Computed values

## Σ19 (331)[1-10] symmetric tilt grain boundary in fcc Cu
PBEsol + Landauer transport results
remark: the same calculation in r2SCAN missed its lab check
specific resistance: 0.253 fΩ m²
mean electron reflection probability: 22.7 %
Landauer conductance per area: 0.8948 ×10¹⁵ S/m²

## Σ99 (557)[1-10] symmetric tilt grain boundary in fcc Ir
r2SCAN + Landauer transport results
remark: this method missed its lab check; a lower structure may exist
specific resistance: 0.568 fΩ m²
mean electron reflection probability: 52.2 %
Landauer conductance per area: 0.9180 ×10¹⁵ S/m²